compound & symmetry & system & theory & remark & result & experiment \\
\hline
RbSr2Co5Ge5 & P4/nmm & - & r2SCAN+rVV10 & the magnetic order is undecided & largest atomic moment 0.71 μB; magnetisation 0.00 T; size of the spin polarisation at Fermi level 0.00 %; lead of parallel spins over the best other order -2 meV per magnetic atom & - \\
InW2N3 & P-6m2 & - & r2SCAN+rVV10 & - & magnetic moment 0.00 μB per atom & - \\
monoclinic Ta₄₁Sb₆Se₁₀ & C2 & - & r²SCAN & - & bulk modulus 96 GPa & - \\
triclinic AgAlSeS & P1 & - & r2SCAN+rVV10 & - & calculated band gap 2.24 eV & - \\
trigonal Li₂SrSiO₄ & P3₁21 & - & r2SCAN+U ΔSCF & - & Stokes shift of Ce³⁺ 0.29 eV & - \\
triclinic Cs₇CaTe₅F₂₃ & P-1 & - & HSE & - & calculated band gap 2.50 eV & - \\
W3NiGa2C & Fd-3m & - & GGA-PBEsol & - & magnetic moment 0.00 μB per atom & - \\
monoclinic ordered SiSe₀.₅S₁.₅ & C2 & - & r²SCAN & - & energy above competing phases 34 meV/atom & - \\
Sr3CuO2(O2)2 & P21/c & - & r2SCAN+U+rVV10 & - & shear modulus 37 GPa; Young's modulus 98 GPa & - \\
monoclinic Sn₅Se₆ & C2/m & - & r2SCAN+rVV10 & - & volume 27.0 Å³ per atom & - \\
β-MgMoO₄ & - & (010) surface & r2SCAN+rVV10 & - & surface energy 0.60 J/m² & - \\
orthorhombic MgSe & Cmcm & - & G0W0 with spin-orbit coupling & - & calculated band gap 3.49 eV & MgSe (zincblende, F-43m): band gap 4.0 eV \\
HgZr4N3 & P63/mmc & - & r²SCAN & - & bulk modulus 188 GPa & - \\
tetragonal Fe₄Pt₅ & I4/mmm & - & r²SCAN & the magnetic order is undecided & magnetic moment 1.66 μB per atom & - \\
orthorhombic Sc₃ZrN₄ & Cmmm & - & r2SCAN+rVV10 & - & shear modulus 178 GPa; Young's modulus 425 GPa & - \\
NaInGeSe4 & P1 & - & HSE & - & calculated band gap 1.94 eV & - \\
rhombohedral Mg₃WO₆ & R-3 & - & HSE & - & calculated least direct gap 4.91 eV & - \\
orthorhombic AgI & Pnma & - & HSE06+D3 & - & formation energy -0.28 eV per atom & AgI (phase not stated): formation enthalpy -62.3 kJ/mol, or -0.323 eV/atom (298 K) \\
rhombohedral Mg₄Ti₃N₆ & R-3m & (0001) surface & the study of adsorption in HSE06 (starting from r2SCAN's structures) & - & adsorption energy of Cl by HSE06 -1.98 eV; adsorption energy of OH by HSE06 -2.04 eV; adsorption energy of Cl less that of OH by HSE06 0.06 eV & - \\
hexagonal diamond Si & P6₃/mmc & - & r²SCAN & - & density 2.32 g/cm³; energy above competing phases 13 meV/atom; cohesive energy 4.66 eV/atom & Si (Fd-3m): cohesive energy 4.63 eV per atom (experimental); Si (diamond cubic, Fd-3m): density 2329 kg/m³, or 2.329 g/cm³ (298 K) \\
monoclinic Be₂Ge₂AsP₃ & Pc & - & r²SCAN & - & density 3.81 g/cm³; energy above competing phases 5 meV/atom; cohesive energy 3.86 eV/atom & - \\
tetragonal AlW₂O₆ & P4₂/mnm & (110) surface & r²SCAN & - & surface energy 1.44 J/m² & - \\
monoclinic Ca₂Sc₅O₉ & C2/m & (001) surface & r²SCAN & - & surface energy 1.37 J/m² & - \\
cubic Mg₁₆Pt₉ & F-43m & neutral platinum vacancy & r²SCAN & - & change of the net moment by a vacancy 0.00 μB & - \\
γ′-Ni₃Al & - & (110) surface & r²SCAN & - & work function 4.31 eV & - \\
tetragonal La₃₂BTe₂₃ & I-4 & (103) surface & r2SCAN+rVV10 & - & surface energy 0.94 J/m² & - \\
monoclinic Li₇Zn₄InSi₄S₁₆ & P2 & (110) surface & r²SCAN & - & surface energy 0.30 J/m² & - \\
cubic Ru₂AlSi & Fm-3m & - & r²SCAN & - & density 8.45 g/cm³; energy above competing phases 9 meV/atom; cohesive energy 5.97 eV/atom; states at Fermi level 0.40 per eV per atom & - \\
tetragonal Cu₂Ni₈Te₉ & P4 & - & r²SCAN & - & bulk modulus 19 GPa & - \\
chalcopyrite MgSnAs₂ & - & - & r²SCAN & - & volume 27.6 Å³ per atom & - \\
La3InS6 & P21212 & - & r²SCAN & - & magnetic moment 0.00 μB per atom & - \\
tetragonal Ac₅Ni₂Pd₂In & P4/mbm & - & r²SCAN & - & calculated band gap 0.00 eV & - \\